[HISS] H-decorated V_O near the interface between the (001) face of monoclinic HfO2 and amorphous SiO2, 1.5 Å inside the m-HfO2 layer, measured from interface 1 (remark: one site in one model; the defect moves or rebonds away from this site; not checked against measurements): binding energy (positive if bound) relative to a free H atom (charge +1 before and after) = 3.05 eV
[rev-vdW-DF2] breakdown of HCOOH* into HCO* and OH* on an Mo(321) surface carrying a preadsorbed Cl layer of 7.2 atoms per nm², cell cross-section 1.11 nm^2: C-O distance in the transition state (breaking bond) = 1.80 Å, magnitude of the transition state's imaginary frequency (rigid slab) = 303 cm-1, net Bader charge on the adsorbate in the transition state = -0.95 e, zero-point correction to the forward barrier = -0.04 eV
[HSE06 hybrid DFT] wurtzite aluminum nitride, aluminum-site nickel, charge -1, spin 1, about Cs symmetry, nucleus: N with 3 Al at 1.85 Å and 1 Ni at 2.03 Å, 2.03 Å from the atom with the most spin: principal ¹⁴N hyperfine value (smallest in size) = 5.29 MHz, principal ¹⁴N hyperfine value (middle in size) = 5.74 MHz, principal ¹⁴N hyperfine value (largest in size) = 11.0 MHz, core-polarization part of the isotropic ¹⁴N hyperfine coupling = -1.38 MHz
[r2SCAN meta-GGA] CuAu-type In0.5Ga0.5As, hydrogen–zinc defect pair (H_{i}–Zn_{Ga}), In and Ga in alternate (001) planes (the real alloy is mostly random), charge 0, Cs symmetry, atom: the defect's H, with 1 As as neighbours: on-site force constant (stiffest axis, with all other atoms held) = 16.2 eV/Å², on-site force constant (middle axis, with all other atoms held) = 0.87 eV/Å², on-site force constant (softest axis, with all other atoms held) = 0.60 eV/Å², harmonic zero-point energy with H less that with D = 54 meV
[optB88-vdW on rev-vdW-DF2 geometries] uncovered β-Mo2N (001) surface, ordered monolayer of the carboxylic acid C13H26O2 (R-COOH → RCOO* + ½ H2, R = dodecyl), 3.69 molecules/nm², 2 per cell (remark: not checked against measurements; r2SCAN+rVV10's magnetism here may be an artefact; noisy by about 0.05 eV): work function of the uncoated surface = 4.15 eV
[r2SCAN+rVV10] amorphous InGaZnO4 with a surface OH density of 6.9 nm⁻², band of the Ga-O stretch of OH bonded to Ga (one mode per cell) at the reacting site before the step O-SiH2(NHtBu)* + H2O → O-SiH2(OH)* + tBuNH2 (earlier: SiH2(NHtBu)2 binds at O-H and loses NHtBu as tBuNH2), supercell cross-section 1.2 nm² (remark: such values missed their lab check in r2SCAN+rVV10; one small patch, and a learned potential made the glass): harmonic wavenumber = 626 cm-1
[RPBE-D3//r2SCAN+rVV10] WF6 adsorbed on α-cristobalite SiO2(101) with 4.9 OCH3 per nm², coverage 0.61 per nm², intact (remark: not checked against measurements): adsorption energy (negative if bound) = -0.29 eV
[RPBE on rescaled r2SCAN geometries] OsSi [Pm-3m], free-standing 1.46 nm thick (110) film, 7 atomic layers, 300 K, current along [1-10] (remark: not checked against measurements): ballistic conductance per width = 8.09 G₀/nm, ballistic conductance per cross-sectional area = 0.426 ×10¹⁵ S/m², ratio to the bulk's ballistic conductance per area = 0.887, ratio to the bulk's conductivity (at the same constant relaxation time) = 0.460
[HSE06 hybrid DFT] ordered Hf0.5Zr0.5O2 [No. 7], oxygen-site nitrogen, at an O site coordinated by 2 Hf and 1 Zr (mean distance 2.11 Å), magnetic moment 0 μB in charge state +1 and 1 μB in charge state 0 (remark: a lower electronic state was found; one charge is never the lowest (negative U); one vibration describes it poorly; from an extrapolated curve; such barriers missed their lab check, and real ones can be far lower): classical capture barrier from the configuration-coordinate curves (electron capture at charge +1) = 0.03 eV, Marcus capture barrier (electron capture at charge +1) = 0.02 eV
[r2SCAN+rVV10] (-111) facet of monoclinic ZrO2 hydroxylated to 4.5 bridging OH sites per nm², loss peak (mostly the O-H stretch of OH bonded to Hf and two Zr) in the infrared difference spectrum (after less before, reacting groups only, field normal to the surface, 20 cm-1 line width) of the step O-H* + O-HfCl3* → (O)2HfCl2* + HCl (earlier: HfCl4 binds at O-H and loses Cl as HCl), supercell cross-section 1.3 nm² (remark: such values missed their lab check in r2SCAN+rVV10; the product may have lower forms): harmonic wavenumber = 3716 cm-1
[r2SCAN-D4/SMD//B3LYP-D4] aqueous cleavage of the Si-C bond of SiF3-CH2SiH3 (a cluster model of SiC or SiCO) by HF with H3O⁺, microsolvated by 3 additional H2O, c(preassociated etchant) = 1 mol/L, associative path (remark: this method missed its lab check; the change with temperature is unreliable): log10 of the Eyring rate per bond in s⁻¹ (80 °C, 1 mol/L of preassociated etchant) = -9.2
[PBEsol ΔSCF on HSE06 geometries] HfO2 on Si(001), Hf atom (bonded to 6 O at 2.00 to 2.21 Å; 3.8 Å from the defect's centre; 5.6 Å into the amorphous HfO2 from the interface) at an O vacancy (charge 0; 6.6 Å into the amorphous HfO2 from the interface) in a stack (remark: atoms' shifts narrowly missed their lab check; one small model of the interface; the frozen core made Hf's shifts 21% too large in test molecules): core-level Hf 4f binding-energy shift (relative to the mean line inside the amorphous HfO2 without the defect) = -0.41 eV, initial-state part of the Hf 4f shift (relative to the mean line inside the amorphous HfO2 without the defect) = -0.40 eV, final-state (screening) part of the Hf 4f shift (relative to the mean line inside the amorphous HfO2 without the defect) = -0.01 eV
[ωB97X-D3(BJ)] gaseous TaCl4(hfac)⁻, doublet, anion of: tetrachloro(hexafluoroacetylacetonato)tantalum: largest Cl-Ta-O angle = 174 degrees, O-Ta-O angle = 84 degrees
[harmonic transition-state theory on rev-vdW-DF2] reaction Sc(cyclo[CCHCHCHCH])(Me-amd)(Cp)* → Sc(Me-amd)(Cp)* + cyclo[CCHCHCHCH]* on Sc/Si-terminated ScSi(010) (axes c < a < b), Me-amd: N,N'-dimethylacetamidinate (remark: this method missed its lab check on barriers; an adsorbate's ring lies on the surface, and has nearly left its metal; the saddle is mainly another motion than the bond's breaking): log10 of the forward rate constant in s⁻¹ (200 °C) = 10.4, log10 of the forward rate constant in s⁻¹ (300 °C) = 10.9, log10 of the forward rate constant in s⁻¹ (400 °C) = 11.2
[HISS] monoclinic hafnium oxide [No. 14], silicon–niobium defect pair (Si_{Hf}–Nb_{Hf}), N↑ − N↓ equivalent to 0 μB at q = +1 and 1 μB at q = 0 (remark: such values missed their lab check): emission width at 0 K (electron capture at charge +1) = 0.60 eV
[r2SCAN meta-GGA] amorphous In-Zn-O with In:Zn = 1:2, Zn atom (bonded to 4 O; 3.06 Å from the defect) at interstitial H (charge -1; as a hydroxyl; nearest metals Zn at 2.7 Å, In at 2.7 Å, Zn at 2.8 Å, Zn at 3.1 Å and Zn at 3.1 Å) (remark: such values missed their lab check; a learned potential made the glass; it may ionize in a larger cell; metals trap two of the electrons, and in HSE06 such forms are almost never as stable as charge +1; includes a lasting rearrangement of the glass): quadrupole coupling C_Q of ⁶⁷Zn = 20.5 MHz, field-gradient asymmetry η = 0.42
[DD-RSH-CAM] zinc blende ZnS, hydrogen interstitial (remark: this method missed its lab check): transition level above valence band (+1/-1) = 2.60 eV, transition level below conduction band (+1/-1) = 1.49 eV
[r2SCAN+rVV10//rev-vdW-DF2] dissociation of adsorbed SiH2Cl2 into adsorbed SiHCl2 and H on Br-covered, Si-terminated tetragonal WSi2(112) (6.4 Br nm⁻²), cell cross-section 1.24 nm^2 (remark: the same calculation in rev-vdW-DF2 missed its lab check on clean surfaces' barriers; the surface itself rearranges; an adsorbed state may be short-lived; the layer has a lower arrangement that the search missed; the barrier may be too high, as the path starts above the reactants' lowest state; the layer rearranges into a higher form than its reference, and a lower one may exist): activation barrier from the adsorbed reactant = 1.82 eV
[HSE06 on r2SCAN+rVV10 geometries] antipolar Pbca phase of HfO2 with Be substituted on 3.12% of the cation sites and 1.56% of the O sites vacant for charge compensation, 0% biaxial strain relative to the polar phase's (001) plane, lowest-energy orientation for this phase, one Hf31BeO63 SQS cell (remark: not checked against measurements): energy relative to the polar Pca21 film = -3.9 meV per formula unit
[optB88-vdW//rev-vdW-DF2] reaction AlCl2* → AlCl* + Cl* on Rh(111) precovered with 9.9 AlCl per nm², cell cross-section 1.01 nm^2 (remark: this method puts whole depositions too far uphill; an adsorbed state may be short-lived; the layer rearranges into a higher form than its reference, and a lower one may exist): reaction energy (each species adsorbed separately) = 2.81 eV
[PBEsol on HSE06 geometries] 3C-SiC [F-43m], Au on Si's site, 3C polytype, charge -2, spin 1/2, about Cs symmetry, nucleus: Si with 4 C at 1.84 to 1.91 Å, 1.84 Å from the atom with the most spin, mean of 2 alike (remark: the isotropic part lacks core polarization): isotropic ²⁹Si hyperfine coupling a = 8.06 MHz, axial ²⁹Si hyperfine coupling b (A∥ = a + 2b) = -0.25 MHz
[PBEsol ΔSCF on r2SCAN+rVV10 geometries] α-Al2O3 with a hydroxylated (0001) facet carrying terminal OH at 5.1 nm⁻² and bridged OH at 5.1 nm⁻², B atom (in BCl2; bonded to 2 Cl, and to 2 O of the surface) of reacted BCl3 (split into BCl2 (on O) and Cl (on Al)), surface concentration Γ = 0.73 nm⁻² (remark: its lab check passed, but had no case like this; other products may be lower): core-level B 1s binding energy (from the vacuum level of the adsorbate-free surface, calibrated to one measured line) = 198.79 eV
[r2SCAN on HSE06 geometries] MgO [Fm-3m], N on O's site next to Na on Mg's site, charge -1, spin 1/2, about C4v symmetry, nucleus: Mg with 5 O at 2.09 to 2.14 Å and 1 N at 2.12 Å, 2.12 Å from the atom with the most spin, mean of 4 alike (remark: the isotropic part lacks core polarization): isotropic ²⁵Mg hyperfine coupling a = 3.59 MHz, axial ²⁵Mg hyperfine coupling b (A∥ = a + 2b) = -0.17 MHz
[HSE06 hybrid DFT] interstitial O near the interface of orthorhombic Hf0.5Zr0.5O2(100) on amorphous SiO2, 1.0 Å into the amorphous SiO2 from interface 2, bonded to 1 O at charge +2, bonded to 1 Hf + 1 Si at charge -2 (remark: one site in one model; a metastable level; includes a wider rearrangement of the stack; the defect moves or rebonds away from this site; its depth differs with its charge; this method missed its lab check; includes rebonding): mass-weighted displacement ΔQ between the charge states (0/-1) = 18.4 amu^½ Å
[r2SCAN+rVV10] bare diamond(001)-2×1, neutral S atom on C's site, periodic surface cell, 1.01 nm² (remark: this method missed its lab check; a carrier lies partly on the slab's underside; a structure isn't fully relaxed; its electronic state is in doubt; the reference's carrier lies at the surface, so it depends on that one's depth): segregation energy from the ninth atomic layer to the second atomic layer (negative if favourable) = -6.12 eV
[r2SCAN meta-GGA] silicon [No. 227], Mn on an interstitial site at the 90° Lomer dislocation, Burgers vector 1/2⟨110⟩, line along ⟨110⟩, glide plane (001), core structure: 5/7 ring, one defect per 15.4 Å of line (remark: not checked against measurements; the crystal between the cell's cores is strongly sheared): transition level above the bulk valence band (+1/0, at the core) = 0.28 eV, transition level above the bulk valence band (+2/+1, in the bulk) = 0.04 eV, transition level above the bulk valence band (+1/0, in the bulk) = 0.47 eV
[r2SCAN meta-GGA] vacant O site in amorphous Ga2O3, mean value over the sites (remark: a learned potential made the glass; not checked against measurements; the RPA puts such levels lower in energy): transition level below conduction band (+2/0) = 0.25 eV, transition level below conduction band (+2/0, after any downhill hop at each charge) = 0.08 eV
[PBEsol ΔSCF on r2SCAN+rVV10 geometries] Ir(111) with a quarter monolayer of O adsorbed at fcc hollows in a (2×2) pattern, Si atom (bonded to 3 H and Cl) of intact adsorbed SiH3Cl, surface concentration Γ = 0.98 nm⁻² (remark: its lab check passed, but had no case like this; at best metastable, as a reacted form is lower): core-level Si 2p3/2 binding energy (from the Fermi level, calibrated to one measured line) = 101.03 eV
[RPBE//r2SCAN+rVV10] a-Si3N4 slab carrying 4.3 F and 4.3 NH per nm² of surface, etch step (*N)3SiF + HF(g) + HF(g) → (*N)2SiF2 + *NH + HF(g) (HF breaking the Si-N back bond, with a second HF as the proton's relay), fourfold-coordinated Si, initially 1.58 Å from F and 1.73/1.77/1.80 Å from its N neighbors, 1.80 Å bond dissociates, 1.16 nm² simulation cell (remark: not checked against measurements; one patch of a glass that a learned potential made; one site of one small amorphous model; the surface is metastable, as it has a lower form): co-adsorption energy of both molecules before reaction (negative if bound) = -0.57 eV
[r2SCAN with HSE06 band edges] MgAl2O4 spinel [Fd-3m], C on O's site, in the growth that favours it most, with chemical potentials relative to the elements of 0 eV for C and -5.36 eV for O (remark: an unsure finite-size correction; not checked against measurements): formation energy with Fermi level at valence band top (charge +6) = -7.33 eV, formation energy with Fermi level at valence band top (charge +5) = -5.46 eV
[rev-vdW-DF2 with HSE06 band edges] cristobalite-like germanium diselenide [No. 122], germanium-site manganese, chemical potentials referenced to the elemental phases (remark: not checked against measurements): formation energy with Fermi level in mid gap = 0.24 eV, most stable charge with Fermi level in mid gap = -1 e
[DFT-LDA] perovskite superlattice with BaTiO3 and BaZrO3 layered parallel to the (001) plane, 2 and 2 cation planes in turn, stress-free, space group Pnc2, pseudocubic axes a ≤ b (remark: not checked against measurements): lattice constant a = 4.082 Å, lattice constant b = 4.082 Å, lattice constant c = 4.021 Å, volume per formula unit = 67.00 Å³, mean bond angle at the anions that join octahedra = 170.0 degrees, largest deviation of a cell angle from 90° = 0.2 degrees